DFT results

compound & symmetry & functional & result \\
\hline
EuAmZrVO$_6$ & Cm & r2SCAN+U & ⟨V$_{Bader}$⟩(Eu) 16.6 Å^3; ⟨V$_{Bader}$⟩(Am) 18.3 Å^3; ⟨V$_{Bader}$⟩(Zr) 9.7 Å^3; ⟨V$_{Bader}$⟩(V) 7.7 Å^3; ⟨V$_{Bader}$⟩(O) 12.5 Å^3 \\
TaRh$_4$In$_3$ & P4/mmm & DFT (r2SCAN) & ⟨V$_{Bader}$⟩(Ta) 13.4 Å^3; ⟨V$_{Bader}$⟩(Rh) 18.0 Å^3; ⟨V$_{Bader}$⟩(In) 15.1 Å^3 \\
ThCu$_6$ & Pnma & DFT (r2SCAN) & ⟨V$_{Bader}$⟩(Th) 20.9 Å^3; ⟨V$_{Bader}$⟩(Cu) 13.5 Å^3 \\
Sr2Pt4InGa3 & P-4m2 & DFT (r2SCAN) & ⟨V$_{Bader}$⟩(Sr) 18.1 Å^3; ⟨V$_{Bader}$⟩(Pt) 26.3 Å^3; ⟨V$_{Bader}$⟩(In) 19.1 Å^3; ⟨V$_{Bader}$⟩(Ga) 15.2 Å^3 \\
ScHfAl$_6$ & P4/mmm & DFT (r2SCAN) & ⟨V$_{Bader}$⟩(Sc) 11.5 Å^3; ⟨V$_{Bader}$⟩(Hf) 17.1 Å^3; ⟨V$_{Bader}$⟩(Al) 17.8 Å^3 \\
K$_2$SrZn$_2$O$_4$ & C2/m & DFT (r2SCAN) & ⟨V$_{Bader}$⟩(K) 20.8 Å^3; ⟨V$_{Bader}$⟩(Sr) 16.4 Å^3; ⟨V$_{Bader}$⟩(Zn) 13.3 Å^3; ⟨V$_{Bader}$⟩(O) 16.7 Å^3 \\
Ba$_3$Ag$_2$In & Cmmm & DFT (r2SCAN) & ⟨V$_{Bader}$⟩(Ba) 30.8 Å^3; ⟨V$_{Bader}$⟩(Ag) 38.9 Å^3; ⟨V$_{Bader}$⟩(In) 44.1 Å^3 \\
TiRu$_3$Be$_8$ & P3m1 & DFT (r2SCAN) & ⟨V$_{Bader}$⟩(Ti) 9.1 Å^3; ⟨V$_{Bader}$⟩(Ru) 22.0 Å^3; ⟨V$_{Bader}$⟩(Be) 3.0 Å^3 \\
BaSr$_7$Ti$_8$O$_{24}$ & Pm-3m & DFT (r2SCAN) & ⟨V$_{Bader}$⟩(Ba) 19.9 Å^3; ⟨V$_{Bader}$⟩(Sr) 15.5 Å^3; ⟨V$_{Bader}$⟩(Ti) 6.7 Å^3; ⟨V$_{Bader}$⟩(O) 12.5 Å^3 \\
ScRuPdZn & Pmmm & DFT (r2SCAN) & ⟨V$_{Bader}$⟩(Sc) 9.6 Å^3; ⟨V$_{Bader}$⟩(Ru) 19.3 Å^3; ⟨V$_{Bader}$⟩(Pd) 18.6 Å^3; ⟨V$_{Bader}$⟩(Zn) 12.6 Å^3 \\
NbNi$_6$Cu$_5$ & P2/m & DFT (r2SCAN) & ⟨V$_{Bader}$⟩(Nb) 12.2 Å^3; ⟨V$_{Bader}$⟩(Ni) 11.5 Å^3; ⟨V$_{Bader}$⟩(Cu) 11.1 Å^3 \\
Zr$_2$S$_3$ & R-3 & DFT (r2SCAN) & ⟨V$_{Bader}$⟩(Zr) 13.3 Å^3; ⟨V$_{Bader}$⟩(S) 26.3 Å^3 \\
Ba$_5$Sn$_2$Te$_2$ & Cmce & r2SCAN+rVV10 & ⟨V$_{Bader}$⟩(Ba) 31.4 Å^3; ⟨V$_{Bader}$⟩(Sn) 51.0 Å^3; ⟨V$_{Bader}$⟩(Te) 55.0 Å^3 \\
Mg$_2$NbVO$_6$ & R3 & r2SCAN+U & ⟨V$_{Bader}$⟩(Mg) 4.7 Å^3; ⟨V$_{Bader}$⟩(Nb) 8.9 Å^3; ⟨V$_{Bader}$⟩(V) 8.0 Å^3; ⟨V$_{Bader}$⟩(O) 13.2 Å^3 \\
Sr$_2$MgPt$_4$Sb$_3$ & P-4m2 & DFT (r2SCAN) & ⟨V$_{Bader}$⟩(Sr) 19.0 Å^3; ⟨V$_{Bader}$⟩(Mg) 6.6 Å^3; ⟨V$_{Bader}$⟩(Pt) 28.1 Å^3; ⟨V$_{Bader}$⟩(Sb) 23.3 Å^3 \\
Al$_2$CrCl$_8$ & Pca2$_1$ & r2SCAN+U+rVV10 & ⟨V$_{Bader}$⟩(Al) 4.6 Å^3; ⟨V$_{Bader}$⟩(Cr) 11.8 Å^3; ⟨V$_{Bader}$⟩(Cl) 32.3 Å^3 \\
Y3NiN & Cmcm & DFT (r2SCAN) & ⟨V$_{Bader}$⟩(Y) 17.7 Å^3; ⟨V$_{Bader}$⟩(Ni) 30.4 Å^3; ⟨V$_{Bader}$⟩(N) 16.5 Å^3 \\
Ca$_2$RhIr$_3$Sn$_4$ & P-4m2 & DFT (r2SCAN) & ⟨V$_{Bader}$⟩(Ca) 14.4 Å^3; ⟨V$_{Bader}$⟩(Rh) 21.7 Å^3; ⟨V$_{Bader}$⟩(Ir) 27.6 Å^3; ⟨V$_{Bader}$⟩(Sn) 20.3 Å^3 \\
Y$_2$NpO$_6$ & Immm & r2SCAN+U & ⟨V$_{Bader}$⟩(Y) 11.9 Å^3; ⟨V$_{Bader}$⟩(Np) 13.5 Å^3; ⟨V$_{Bader}$⟩(O) 12.5 Å^3 \\
Ca$_6$AgIn & I4/mmm & DFT (r2SCAN) & ⟨V$_{Bader}$⟩(Ca) 29.6 Å^3; ⟨V$_{Bader}$⟩(Ag) 46.5 Å^3; ⟨V$_{Bader}$⟩(In) 55.3 Å^3 \\
Ca3PN & Pnma & DFT (r2SCAN) & ⟨V$_{Bader}$⟩(Ca) 14.1 Å^3; ⟨V$_{Bader}$⟩(P) 42.0 Å^3; ⟨V$_{Bader}$⟩(N) 19.9 Å^3 \\
Ba3Pd2ScO9 & P-3m1 & DFT (r2SCAN) & ⟨V$_{Bader}$⟩(Ba) 21.0 Å^3; ⟨V$_{Bader}$⟩(Pd) 10.4 Å^3; ⟨V$_{Bader}$⟩(Sc) 8.2 Å^3; ⟨V$_{Bader}$⟩(O) 12.1 Å^3 \\
Hf2NbGa & P4/mmm & DFT (r2SCAN) & ⟨V$_{Bader}$⟩(Hf) 17.0 Å^3; ⟨V$_{Bader}$⟩(Nb) 21.1 Å^3; ⟨V$_{Bader}$⟩(Ga) 21.4 Å^3 \\
Ba$_2$SrYS$_4$ & P2/m & r2SCAN+rVV10 & ⟨V$_{Bader}$⟩(Ba) 27.3 Å^3; ⟨V$_{Bader}$⟩(Sr) 18.4 Å^3; ⟨V$_{Bader}$⟩(Y) 15.9 Å^3; ⟨V$_{Bader}$⟩(S) 32.8 Å^3 \\